Simulation summary

Crystal, System, Method, Remark, Result
hydrogenated a-SiC containing 42 atom % H (Si40C44H60 supercell), "reaction Si-C + NH3 → Si-NH2 + H-C of one molecule with one Si-C bond, lowest-lying among such bonds considered", r2SCAN on r2SCAN+rVV10 geometries, the same calculation in r2SCAN+rVV10 missed its lab check on reaction energies; the glass is a bond-switching model, "ΔrE relative to the infinitely separated molecule and glass, negative if exoergic -0.91 eV"
the reaction cyclo[CCHCH(O)CHCHCH]* → cyclo[CCCH(O)CHCHCH]* + H* on Ir(211), -, RPBE//rev-vdW-DF2, not checked against measurements, ΔE of reaction with adsorbates at infinite separation -0.09 eV
the reaction HCOOH* → HCOO* + H* on Ni(111), -, RPBE//rev-vdW-DF2, not checked against measurements, ΔE of reaction with adsorbates at infinite separation -0.52 eV
elementary step SiF2I* → SiF2* + I* on the Ru/Si-terminated (110) surface of RuSi in the CsCl structure type, -, RPBE//rev-vdW-DF2, not checked against measurements, ΔE of reaction with adsorbates at infinite separation -0.05 eV
amorphous Al2O3 with 7.2×10¹⁴ OH/cm², "reaction O-H* + Mo(cht)(CO)3 → O-Mo(CO)3(cht·H)* (Mo(cht)(CO)3 = tricarbonyl(cycloheptatriene)molybdenum), A = 1.11 nm² per cell", rev-vdW-DF2//r2SCAN+rVV10, not checked against measurements; includes a surface proton's move; one patch of a glass that a learned potential made; the slab has a lower form, "ΔE_rxn (separated reactants → adsorbed products, surface annealed) -0.32 eV"
CCCCC* dissociation into CCCC* and C* on the Al/Co-terminated CoAl(110) surface, -, rev-vdW-DF2, not checked against measurements, ΔE of reaction with adsorbates at infinite separation -0.18 eV
otherwise clean Si(001)-2×1 in which one Ge atom sits in the nearest like top site that has no bond to the site, "reaction SiH2Cl* → SiH2* + Cl* (decomposition of an adsorbed fragment; the group's Cl moves to a surface Si atom that is three or more bonds from its site, and its Si atom bonds to a surface Si atom that is two bonds from its site) at the two atoms of one dimer (Si-SiH2Cl and Si-Cl), A = 2.36 nm² per surface cell", RPBE//r2SCAN+rVV10, not checked against measurements, "energy of reaction to the product, lowest-energy site found -0.71 eV"
the reaction Ru(EtCp)2* → Ru(EtCp)* + (EtCp)* on Ru(0001), -, r2SCAN+rVV10//rev-vdW-DF2, this method puts whole depositions too far uphill, ΔE of reaction with adsorbates at infinite separation -2.43 eV
PH2* → PH* + H* on Co/Si-terminated CoSi(100), -, optB88-vdW//rev-vdW-DF2, not checked against measurements, ΔE of reaction with adsorbates at infinite separation -0.01 eV
(110) surface of RuAl with 1.0 terrace Br per nm², "etch step *AlBr + *Br → AlBr2(g) (the Al is an adatom, and takes Br from the terrace), surface area of 1.00 nm² per cell", r2SCAN+rVV10, not checked against measurements; r2SCAN+rVV10's magnetism here may be an artefact; the open-shell product is less sure, ΔE to the separated products 4.24 eV
elementary step SiH2N(C(CH3)(NCH3))(CH3)* → SiH2* + Me-amd* on the silicon-terminated (111) surface of NiSi2, "Me-amd: N,N'-dimethylacetamidinate", r2SCAN+rVV10//rev-vdW-DF2, not checked against measurements, ΔE of reaction with adsorbates at infinite separation 0.06 eV
the reaction SiH3F* → SiH3* + F* on Si-terminated MnP-type RhSi(011) (axes b < a < c), -, r2SCAN+rVV10//rev-vdW-DF2, not checked against measurements, ΔE of reaction with adsorbates at infinite separation -0.96 eV
a-Si3N4 slab terminated by NH2 (4.3 nm⁻²) and NH (4.3 nm⁻²), "reaction NH2* + ethanedithiol → C2H5S2* + NH3 (ethanedithiol = 1,2-ethanedithiol), A = 1.16 nm² per cell", ωB97M-V//r2SCAN+rVV10, not checked against measurements; its edge-sharing tetrahedra may be unusually reactive; one patch of a glass that a learned potential made; the gaseous product is hardly bound there; the slab has a lower form, reaction energy from the separated reactants to the adsorbed products 0.12 eV
H transfer from adsorbed CHNH to the Ni/Si-terminated NiSi(010) surface (unit cell with b < a < c) to give CNH* and H*, -, r2SCAN+rVV10//rev-vdW-DF2, not checked against measurements, ΔE of reaction with adsorbates at infinite separation 0.53 eV
amorphous SiO2 with 4.1×10¹⁴ OH/cm², "reaction MeSO3H → O3SMe* + H* (by O-H scission, opening one of the surface's Si-O bonds; MeSO3H = methanesulfonic acid), A = 1.45 nm² per cell", HSE06-D3(BJ)//r2SCAN+rVV10, not checked against measurements; one patch of a glass that a learned potential made; the slab has a lower form, reaction energy from the separated reactants to the adsorbed products -1.21 eV
"hydrogenated amorphous silicon nitride (a-SiN:H, 20 at.% H, Si44N62H26 supercell)", "reaction Si-H + H2S → Si-SH + H2 of one molecule with one Si-H bond, for one typical Si–H bond of length 1.48 Å, with Si bound to 2 H and 2 N and the departing H bound to 1 Si", r2SCAN on r2SCAN+rVV10 geometries, the same calculation in r2SCAN+rVV10 missed its lab check on reaction energies; the glass is a bond-switching model, "reaction energy ΔE (from the isolated molecule and bare glass, byproduct released as gas, negative if favorable) 0.46 eV"
"strained Si(001)-2x1:H (+1.5% in-plane, negative for compression)", "reaction H* + H* → H2(g) (recombinative desorption) at the two atoms of one dimer (Si-H and Si-H), A = 2.44 nm² per surface cell", r2SCAN+rVV10, not checked against measurements, "reaction energy including product desorption 2.21 eV; reaction energy, final state = products on the surface before desorption 2.17 eV; product desorption energy 0.04 eV"
MoOCl(a) → MoO(a) + Cl(a) on the Mo(111) facet, -, r2SCAN+rVV10//rev-vdW-DF2, this method puts whole depositions too far uphill, ΔE of reaction with adsorbates at infinite separation 0.07 eV
SiHI2* dissociation into SiI2* and H* on the Si-terminated C49-TiSi2(021) surface (a < c < b), -, optB88-vdW//rev-vdW-DF2, not checked against measurements; the surface itself rearranges; an adsorbate has partly split, ΔE of reaction with adsorbates at infinite separation -0.13 eV
"TiN (100), bare", "reaction [C5H4N]* + Mo(PhEt)2 → [C5H4N]Mo(PhEt)* + PhEt (Mo(PhEt)2 = bis(ethylbenzene)molybdenum) at a full inhibitor layer of pyridine (bound by pyridine → C5H4N* + ½ H2; 4.5 per nm²), less one molecule per cell,, A = 1.78 nm² per cell", rev-vdW-DF2//r2SCAN+rVV10, not checked against measurements; a spectator ligand has slipped on or left its metal; a structure isn't fully relaxed, reaction energy from the separated reactants to the adsorbed products 0.95 eV; ΔEr for non-interacting reactants going to non-interacting products 1.53 eV
the reaction SiCl2I* → SiCl2* + I* on Si-terminated CoSi2(111), -, rev-vdW-DF2, not checked against measurements, ΔE of reaction with adsorbates at infinite separation -0.38 eV
reaction N(CH3)2* + NH3* → HN(CH3)2* + NH2* on Mo/N-terminated β-Mo2N(001), -, rev-vdW-DF2, not checked against measurements; the program warned about an electronic state, ΔE of reaction with adsorbates at infinite separation -0.19 eV
the reaction CH3NCH2* → CH2NCH2* + H* on Si-terminated tetragonal MoSi2(112), -, RPBE//rev-vdW-DF2, not checked against measurements, ΔE of reaction with adsorbates at infinite separation -0.37 eV
the reaction Al(Me-amd)(CH3)2* → Al(CH3)2* + Me-amd* on Al/Ni-terminated NiAl(110), "Me-amd: N,N'-dimethylacetamidinate", RPBE//rev-vdW-DF2, this method puts whole depositions too far uphill, ΔE of reaction with adsorbates at infinite separation -0.17 eV
bare W(110), "reaction [C2H5S]* + HfCl4 → Cl* + [C2H5S]HfCl3 at a full inhibitor layer of diethyl disulfide (bound by Et2S2 → 2 C2H5S*; 2.7 per nm²), 1.48 nm² cell", rev-vdW-DF2//r2SCAN+rVV10, not checked against measurements, reaction energy from the separated reactants to the adsorbed products -0.28 eV; ΔEr for non-interacting reactants going to non-interacting products 0.96 eV
"Cu2O(100) model of the Cu native oxide, with 5.6 bridging OH sites per nm²", "reaction Ru(EtCp)(NC4H4) → Ru(NC4H4)* + EtCp* (Ru(EtCp)(NC4H4) = (ethylcyclopentadienyl)(pyrrolyl)ruthenium), A = 1.43 nm² per cell", optB88-vdW//r2SCAN+rVV10, not checked against measurements, reaction energy from the separated reactants to the adsorbed products 1.12 eV
CH3(a) → CH2(a) + H(a) on the Cu(111) facet, -, optB88-vdW//rev-vdW-DF2, not checked against measurements, ΔE of reaction with adsorbates at infinite separation 0.83 eV
amorphous TiO2, "reaction Ti-O + NH3 → Ti-NH2 + H-O of one molecule with one Ti-O bond, at one 1.79 Å bond picked for a low product, with the attacked Ti bonded to 5 O, and the leaving O to 2 Ti at an angle of 138° to the bond", PBE0-D3(BJ) on r2SCAN+rVV10 geometries, the same calculation in r2SCAN+rVV10 missed its lab check on reaction energies; a learned potential made the glass; other bonds change too; the search is unsure in glasses with a metal; the attacked bond doesn't fully break, "ΔrE relative to the infinitely separated molecule and glass, negative if exoergic -0.41 eV"
CH2NH2* → CH2* + NH2* on Si-terminated PtSi(011) (lattice parameters b < a < c), -, rev-vdW-DF2, not checked against measurements, ΔE of reaction with adsorbates at infinite separation -0.38 eV
amorphous Ta2O5 with 4.7×10¹⁴ OH/cm², "reaction O-H* + HfCp2Cl2 → O-Hf(C5H5)2Cl* + HCl (HfCp2Cl2 = dichlorobis(cyclopentadienyl)hafnium), A = 1.27 nm² per cell", r2SCAN+rVV10, not checked against measurements; one patch of a glass that a learned potential made; the slab has a lower form, "reaction energy from the separated reactants to the adsorbed products -0.94 eV; ΔEr for non-interacting reactants going to non-interacting products -0.52 eV; reaction energy from the separated reactants to the separated products, with the surface annealed -0.64 eV; by-product desorption energy 0.42 eV"
AlN(0001) with 3/4 ML NH2 and 1/4 ML NH3 on the top-layer Al atoms, "reaction N-H* + RuCp2 → N-Ru(C5H5)* + CpH (RuCp2 = bis(cyclopentadienyl)ruthenium), A = 1.00 nm² per cell", optB88-vdW//r2SCAN+rVV10, not checked against measurements; the gaseous product is hardly bound there; the polar slab has an unscreened field, reaction energy from the separated reactants to the adsorbed products 2.73 eV
amorphous HfO2 with 6.7×10¹⁴ OH/cm², "reaction [I]* + HfCl4 → Cl* + [I]HfCl3 at a full inhibitor layer of iodoethane (bound by EtI → C2H5* + I*; 1.7 per nm²), A = 1.19 nm² per cell", optB88-vdW//r2SCAN+rVV10, not checked against measurements; one patch of a glass that a learned potential made, ΔEr for non-interacting reactants going to non-interacting products 1.25 eV